Compound, Symmetry, Theory, Result
Ni3PtSi4U2, #115, r2SCAN, abs(m_spin) on U (SOC) 2.01 μ_B; total ms (with SOC) 0.00 μB per formula unit
F6HgNa2Ni, #14, r2SCAN+U, abs(m_spin) on Ni (SOC) 1.74 μ_B
FrFeF6, R-3m, r2SCAN+U, abs(m_spin) on Fe (SOC) 2.52 μ_B
Cs2O6PuRb3, #12, r2SCAN+U, abs(m_spin) on Pu (SOC) 1.19 μ_B; total ms (with SOC) 0.97 μB per formula unit
Cu3Hf3Ti2, #71, r2SCAN, abs(m_spin) on Ti (SOC) 0.41 μ_B
CuLa2Sn, #11, r2SCAN, abs(m_spin) on La (SOC) 0.17 μ_B; total ms (with SOC) 0.96 μB per formula unit
MnRbSbTe3, #11, r2SCAN+rVV10, abs(m_spin) on Mn (SOC) 4.27 μ_B
Cs2S6TiU2, #12, r2SCAN+rVV10, abs(m_spin) on U (SOC) 2.02 μ_B; abs(m_spin) on Ti (SOC) 0.95 μ_B; total ms (with SOC) 5.77 μB per formula unit
Co3Ir2Rh, #11, r2SCAN, abs(m_spin) on Co (SOC) 2.15 μ_B; abs(m_spin) on Rh (SOC) 0.65 μ_B; abs(m_spin) on Ir (SOC) 0.55 μ_B; total ms (with SOC) 7.83 μB per formula unit
FrNpSe3, #221, r2SCAN+rVV10, abs(m_spin) on Np (SOC) 2.51 μ_B; abs(m_spin) on Se (SOC) 0.21 μ_B; total ms (with SOC) 1.90 μB per formula unit
CoGdH2Sn, #194, r2SCAN, abs(m_spin) on Gd (SOC) 6.95 μ_B; abs(m_spin) on Co (SOC) 0.41 μ_B; total ms (with SOC) 7.69 μB per formula unit
FeHfSi2Zr, #12, r2SCAN, abs(m_spin) on Fe (SOC) 1.75 μ_B
AcCeRb2Se4, #10, r2SCAN+rVV10, abs(m_spin) on Ce (SOC) 1.01 μ_B
F7Tl2W, #9, r2SCAN+U, abs(m_spin) on W (SOC) 0.46 μ_B; total ms (with SOC) 0.97 μB per formula unit
LiGd4AuO8, Cmmm, r2SCAN, abs(m_spin) on Gd (SOC) 6.83 μ_B
MnSbSe4, #12, r2SCAN+rVV10, abs(m_spin) on Mn (SOC) 3.17 μ_B
AtO2U, #63, r2SCAN+rVV10, abs(m_spin) on U (SOC) 0.81 μ_B
CeO6Ra2Re, #225, r2SCAN+U, abs(m_spin) on Ce (SOC) 0.16 μ_B; abs(m_spin) on Re (SOC) 1.20 μ_B
CrMnO8Sb2, #65, r2SCAN+U, abs(m_spin) on Mn (SOC) 3.38 μ_B; abs(m_spin) on Cr (SOC) 2.42 μ_B
K2MgPuS4, #10, r2SCAN, abs(m_spin) on Pu (SOC) 3.80 μ_B; total ms (with SOC) 3.85 μB per formula unit
PuS4SiTl, #2, r2SCAN+rVV10, abs(m_spin) on Pu (SOC) 4.58 μ_B; total ms (with SOC) 4.85 μB per formula unit
CmSbO4, #14, r2SCAN, Cm-site μ_spin magnitude (incl. SO coupling) 6.18 μ_B
Gd2GePo, #166, r2SCAN+rVV10, abs(m_spin) on Gd (SOC) 7.04 μ_B
B2Ce3Ir2N3, #139, r2SCAN, abs(m_spin) on Ce (SOC) 0.71 μ_B; total ms (with SOC) 2.42 μB per formula unit